{"compound": "largely disordered Ca3Hf/ZrO2 interface, with 2 interfacial O atoms per nm²", "method": "r²SCAN with HSE06 band edges", "remark": "a learned potential made the glass; doubtful", "hole barrier [eV]": 4.432}
{"compound": "Fe(100)/TiIr3(100)", "method": "r²SCAN+rVV10", "work of separation [J/m²]": 6.29, "shortest distance across [Å]": 2.57, "contact potential [eV]": -1.09}
{"compound": "β-Ga2O3/β-In0.25Ga1.75O3 on β-Ga2O3(−201)", "method": "a dielectric-dependent hybrid + spin-orbit coupling", "remark": "this method failed a lab check: barrier for holes", "hole barrier from the first layer into the second [eV]": -0.145}
{"compound": "Nb3Au/F-terminated diamond(110) interface", "method": "r²SCAN with HSE06 band edges", "remark": "this method failed its lab check", "electron barrier [eV]": 0.33, "hole barrier [eV]": 4.97}